Simulation summary

| formula | space group | method | remark | DD-r²SCANH direct–fundamental gap difference E$_{g}$,dir − E$_{g}$ [eV] |
|---|---|---|---|---|
| hexagonal CsErS$_{2}$ | P6$_{3}$/mmc, no. 194 | DD-r2SCANH | 4f levels left out | 0.76 |
| monoclinic Mg$_{2}$SbN$_{3}$ | C2/m, no. 12 | DD-r2SCANH with spin-orbit coupling | - | 0.07 |